DFT results

crystal & system & theory & remark & core-level Co 2p3/2 binding energy (from the Fermi level, calibrated to one measured line) [eV] \\
\hline
adsorbate-free Co (0001) facet & surface Co atom (bonded to 9 Co, and to Cl of the adsorbate; level with the adsorbate-free surface's top heavy atom; one of 3 alike) beside the adsorbed product of the step SiCl4 → SiCl3* + Cl*, coverage = 1.19/nm2 & RPBE ΔSCF on r²SCAN+rVV10 geometries & its lab check passed, but had no case like this; its calibration, in a metal, may not carry over; the product may have lower forms; about the mean of a spin-split line & 778.06 \\